Relaxed structures from a DFT study of these cases:
- tris(acetylacetonato)ruthenium adsorbed on a full inhibitor layer of aniline (bound by aniline → C6H6N* + ½ H2; 1.9 per nm²) on bare Ru(0001)
- the reaction Ru(acac)3 → C15H20O6Ru* + H* (by C-H scission; Ru(acac)3 = tris(acetylacetonato)ruthenium) at a full inhibitor layer of aniline (bound by aniline → C6H6N* + ½ H2; 1.9 per nm²) on bare Ru(0001)
- the reaction [C6H5N]H* + Ru(acac)3 → [C6H5N]Ru(acac)2* + Hacac (Ru(acac)3 = tris(acetylacetonato)ruthenium) at a full inhibitor layer of aniline (bound by aniline → C6H6N* + ½ H2; 1.9 per nm²) on bare Ru(0001)
- the reaction Ru(acac)3 → Ru(acac)2* + acac* (Ru(acac)3 = tris(acetylacetonato)ruthenium) at a full inhibitor layer of aniline (bound by aniline → C6H6N* + ½ H2; 1.9 per nm²) on bare Ru(0001)
- tris(acetylacetonato)ruthenium adsorbed on a full inhibitor layer of aniline (bound by aniline → C6H6N* + ½ H2; 1.9 per nm²), less one molecule per cell, on bare Ru(0001)
- the reaction Ru(acac)3 → Ru(acac)2* + acac* (Ru(acac)3 = tris(acetylacetonato)ruthenium) at a full inhibitor layer of aniline (bound by aniline → C6H6N* + ½ H2; 1.9 per nm²), less one molecule per cell, on bare Ru(0001)

They can include metastable forms and reference structures, such as a clean host or a free molecule. Learned potentials proposed many of the starting structures, and made any amorphous part.

A slab (C27H33N2O6Ru101, net moment 1.2 μB), relaxed in r2SCAN+rVV10 with the first 50 atoms held:
169
Lattice="13.485 0 0 -6.7425 11.6784 0 0 0 27.5" pbc="T T F"
Ru 0 1.557 6
Ru 2.697 1.557 6
Ru 5.394 1.557 6
Ru 8.091 1.557 6
Ru 10.788 1.557 6
Ru -1.349 3.893 6
Ru 1.348 3.893 6
Ru 4.045 3.893 6
Ru 6.742 3.893 6
Ru 9.439 3.893 6
Ru -2.697 6.229 6
Ru 0 6.229 6
Ru 2.697 6.229 6
Ru 5.394 6.229 6
Ru 8.091 6.229 6
Ru -4.046 8.564 6
Ru -1.349 8.564 6
Ru 1.348 8.564 6
Ru 4.045 8.564 6
Ru 6.742 8.564 6
Ru -5.394 10.9 6
Ru -2.697 10.9 6
Ru 0 10.9 6
Ru 2.697 10.9 6
Ru 5.394 10.9 6
Ru 1.348 0.779 8.126
Ru 4.045 0.779 8.126
Ru 6.742 0.779 8.126
Ru 9.439 0.779 8.126
Ru 12.136 0.779 8.126
Ru 0 3.114 8.126
Ru 2.697 3.114 8.126
Ru 5.394 3.114 8.126
Ru 8.091 3.114 8.126
Ru 10.788 3.114 8.126
Ru -1.349 5.45 8.126
Ru 1.348 5.45 8.126
Ru 4.045 5.45 8.126
Ru 6.742 5.45 8.126
Ru 9.439 5.45 8.126
Ru -2.697 7.786 8.126
Ru 0 7.786 8.126
Ru 2.697 7.786 8.126
Ru 5.394 7.786 8.126
Ru 8.091 7.786 8.126
Ru -4.046 10.121 8.126
Ru -1.349 10.121 8.126
Ru 1.348 10.121 8.126
Ru 4.045 10.121 8.126
Ru 6.742 10.121 8.126
Ru 10.804 1.548 10.21
Ru -0.009 1.561 10.248
Ru 2.692 1.559 10.247
Ru 1.357 3.891 10.237
Ru 4.047 3.885 10.24
Ru 2.697 6.227 10.247
Ru 5.384 6.229 10.223
Ru 8.085 6.226 10.232
Ru -1.348 8.547 10.242
Ru 1.348 8.566 10.242
Ru 4.035 8.561 10.238
Ru 6.749 8.558 10.237
Ru -5.395 10.908 10.246
Ru -2.695 10.902 10.221
Ru 2.691 10.914 10.241
Ru 5.398 10.898 10.235
Ru 5.398 1.551 10.267
Ru 8.095 1.563 10.296
Ru -1.366 3.88 10.283
Ru 6.744 3.895 10.268
Ru 9.455 3.893 10.29
Ru -2.705 6.212 10.276
Ru 0.009 6.222 10.252
Ru -4.04 8.549 10.257
Ru -0.007 10.908 10.254
Ru 1.363 0.804 12.28
Ru 4.043 0.808 12.342
Ru 9.488 0.823 12.297
Ru 0.022 3.119 12.31
Ru 2.694 3.135 12.272
Ru 5.371 3.117 12.284
Ru 1.362 5.437 12.273
Ru -1.315 5.479 12.344
Ru 6.733 5.465 12.304
Ru -2.69 7.765 12.301
Ru 0.056 7.779 12.269
Ru 2.671 7.816 12.308
Ru 8.102 7.772 12.348
Ru 5.363 7.857 12.313
Ru -4.049 10.12 12.314
Ru -1.321 10.064 12.306
Ru 1.377 10.098 12.264
Ru 4.03 10.14 12.253
Ru 6.761 10.122 12.262
Ru 6.778 0.758 12.357
Ru 8.049 3.136 12.362
Ru 4.037 5.427 12.384
Ru 9.457 5.475 12.389
Ru 12.214 0.666 12.476
Ru 10.83 3.05 12.455
O 10.338 1.725 14.117
C 3.023 0.031 14.441
C 11.227 0.73 14.365
O 0.021 3.157 14.415
C 6.402 5.697 14.436
C 6.625 7.13 14.417
C 4.156 7.499 14.38
C 5.492 8.021 14.433
C -2.701 9.478 14.398
C -1.232 11.497 14.436
N 6.727 0.434 14.459
C 4.314 0.649 14.469
Ru 10.175 4.566 14.455
C 5.036 5.202 14.488
O -1.511 5.499 14.545
C 3.923 6.077 14.495
N 7.868 7.69 14.469
C -1.385 10.059 14.46
C -3.881 10.284 14.468
C 12.681 0.917 14.598
H 2.169 0.639 14.73
O 8.443 3.492 14.726
H 0.703 6.992 14.721
H 3.342 8.17 14.661
H -2.799 8.42 14.659
H 0.717 11.432 14.666
H 4.874 4.196 14.85
H 8.53 6.967 14.751
H 5.683 9.028 14.786
H -0.563 9.461 14.845
H -4.794 9.829 14.838
H 2.944 10.936 14.754
H 4.411 1.642 14.888
H 7.182 5.105 14.892
H 2.976 5.74 14.894
H 13.057 0.036 15.118
C -0.123 2.104 15.07
H 6.15 2.707 15.149
C 3.852 11.326 15.222
H 4.536 10.5 15.411
H 0.873 5.417 15.479
C -1.085 6.174 15.564
C 0.387 6.391 15.593
C 8.119 2.971 15.864
O 9.474 5.727 16.045
C 6.653 2.816 16.105
H 10.314 0.096 16.184
O 11.076 3.485 16.179
H 1.624 2.264 16.277
C 0.552 2.088 16.413
H 0.718 6.878 16.51
H 6.298 3.722 16.609
C -1.895 6.682 16.576
H 6.429 1.953 16.728
C -3.282 6.512 16.732
C 8.978 2.646 16.908
H 0.402 1.161 16.962
H 0.157 2.926 16.99
C 10.364 2.862 17.01
H 8.822 8.028 17.242
H -1.397 7.291 17.319
H 8.5 2.185 17.763
C -4.016 7.316 17.764
H 11.639 1.414 17.928
C 11.07 2.301 18.221
H 8.82 6.661 18.349
H -3.344 7.862 18.424
H -1.703 3.033 18.605
H 10.375 2.015 19.009
